First-principles data

1. unsaturated Ga bond with As_2O back-bonds near the interface of Al2O3 on cation-terminated In0.5Ga0.5As(001), 0.5 Å into the In0.5Ga0.5As from interface 1, the upper cation-terminated (001) face of In0.5Ga0.5As against Al2O3, total charge +1, reaction: Ga-H + H on an anion → bare Ga + H2: DFT-r2SCAN (remark: one path at one site in one model; not checked against measurements) initial-state energy relative to an isolated neutral dangling bond, gas-phase H2 and a hole at the valence-band maximum of In0.5Ga0.5As -1.05 eV, ETS relative to isolated DB⁰ + H2(g) + h⁺ at the In0.5Ga0.5As VBM -0.40 eV, final-state energy relative to the isolated neutral dangling bond, gas-phase H2 and a hole at the In0.5Ga0.5As VBM -0.61 eV